tetragonal SRO (No. 140), +1% [001] uniaxial strain by PBEsol+DMFT -> calculated E$_{gap}$ 0.00 eV [measured: unstrained SrRuO3 (Pnma): band gap 0 eV (a metal, no gap)]
BInSb$_{2}$ (No. 25) by GGA-PBEsol -> E$_{f}$ 0.91 eV/atom
MoPt2-type VPt2 (Immm), +2% biaxial strain in the (001) plane by LAK -> DOS near E$_{F}$ (about ±0.2 eV) 0.692 states/eV per atom, avg. Fermi velocity v$_{F}$ 4.656 10⁵ m/s
ordered In₀.₆Ga₀.₂Al₀.₂N (R3m, no. 160) by GGA-PBEsol -> mean atomic volume 13.6 Å³/atom
Y2Zn2NiPtGe4 (C222) by GGA-PBEsol -> DOS near E$_{F}$ (about ±0.4 eV) 0.230 states/eV per atom, polycrystalline shear modulus in the Voigt-Reuss-Hill approximation 53.02 GPa, Hill Young's modulus E$_{H}$ 138.2 GPa, maximum zone-centre vibrational frequency of the computational cell 284.3 cm^-1, E$_{mix}$ (ref. YZnNiGe$_{2}$ and YZnPtGe$_{2}$, both I$\bar{4}$m2) -4.886 meV atom⁻¹, ν (Hill average) 0.303
AgC$_{4}$K$_{3}$N$_{4}$ (No. 161) by r2SCAN+D3(BJ)-ATM -> electron band mass 3.31 m0
KNa$_{2}$Sb (No. 160) by PET-MAD-S 1.6 (machine-learned potential) -> B$_{0}$ 12 GPa
BrGaO$_{4}$Sb$_{2}$ (No. 123) by GGA-PBEsol -> electron band mass 0.23 m0
ZnPb2Se3 (P-3m1) by vdW-DF-cx -> DOS near E$_{F}$ (about ±0.2 eV) 0.020 states/eV per atom
MoN$_{6}$Zr$_{5}$ (No. 187) by HSEsol -> calculated E$_{gap}$ 0.00 eV
Se$_{2}$TlY (No. 166) by SevenNet-l3i5 (machine-learned potential) -> maximum zone-centre vibrational frequency of the computational cell 168.8 cm^-1
CdCu$_{2}$Ru$_{2}$Zn$_{3}$ (No. 69), +1% (001) biaxial strain by SevenNet-0 (machine-learned potential) -> lowest Γ-point phonon frequency excluding acoustic modes (imaginary reported as negative) 45.99 cm^-1
As$_{6}$Ga$_{5}$In (No. 115) by HSE -> calculated direct band gap 1.102 eV
As$_{5}$BGa$_{4}$ (No. 119) by LDA -> mean atomic volume 20.3 Å³/atom
Ni$_{3}$Ta$_{4}$ (No. 191) by SevenNet-l3i5 (machine-learned potential) -> mean atomic volume 14.8 Å³/atom
yttrium sulfide fluoride (No. 187), fixed YSeF cell by DD-RSH-CAM -> calculated E$_{gap}$ 3.29 eV
beryllium chloride (No. 122) by r²SCAN (remark: without LO-TO splitting) -> highest phonon wavenumber at q = 0 (without LO–TO splitting) 580 cm^-1
MoSe$_{6}$Sn$_{2}$ (No. 12) by rVV10 (remark: without LO-TO splitting) -> highest phonon wavenumber at q = 0 (without LO–TO splitting) 206 cm^-1
CaAu2Te2 (P-3m1) by r2SCAN+D3(BJ) -> mean atomic volume 28.0 Å³/atom
Cs$_{6}$OTe$_{2}$ (No. 164) by DD-RSH-CAM -> calculated E$_{gap}$ 3.44 eV
Ni2Cu2InSn (I4mm) by HSE -> lowest Γ-point phonon frequency excluding acoustic modes (imaginary reported as negative) 81.00 cm^-1
BTe (No. 166) by r2SCAN+D3(BJ) -> calculated direct band gap 2.696 eV
In4S3SeTe2 (R3m), on the lattice of Sb4S3SeTe2 by vdW-DF3-opt2 -> DOS near E$_{F}$ (about ±0.2 eV) 0.181 states/eV per atom
Sr2CuI6 (C2/m) by GGA-PBEsol (remark: doubtful: it includes the strain energy of another functional's geometry) -> E$_{f}$ -1.31 eV/atom
S$_{5}$TeZr$_{3}$ (No. 156) by r2SCAN+SOC -> calculated E$_{gap}$ 0.00 eV
Ge$_{2}$P$_{3}$SbZn$_{2}$ (No. 5) by PET-OMAD-S (machine-learned potential) -> lowest Γ-point phonon frequency excluding acoustic modes (imaginary reported as negative) 74.63 cm^-1
ordered In₀.₅Al₀.₂₅Ga₀.₂₅Te₀.₅Se₀.₅ (P1, no. 1) by r²SCAN -> E$_{f}$ -0.54 eV/atom
AgAu$_{2}$In$_{2}$Pd (No. 115) by GGA-PBEsol -> mean atomic volume 20.7 Å³/atom
Al$_{3}$BGaP$_{5}$ (No. 160), -1% (0001) biaxial strain by r²SCAN -> ΔE vs. the undeformed cell 2.449 meV atom⁻¹, average of the two in-plane principal stresses (tension taken as positive) -2.123 GPa
AsCaMn (No. 129), fixed BaMnAs cell by HSE06+D3(BJ) (remark: doubtful: it relaxed to a cell whose proportions differ from the given one's by over 8%) -> lowest Γ-point phonon frequency excluding acoustic modes (imaginary reported as negative) 84.62 cm^-1
2H-CuO$_{2}$Sc, -2% [1$\bar{1}$00] uniaxial strain by r²SCAN (remark: without LO-TO splitting) -> highest phonon wavenumber at q = 0 (without LO–TO splitting) 747 cm^-1
Nb4ZnGaC2 (P-6m2) by PBEsol+DMFT -> largest persistent d-electron local moment in the paramagnet 0.085 Bohr magnetons, max. d-shell μ$_{inst}$ 1.706 Bohr magnetons, quasiparticle mass enhancement 1.081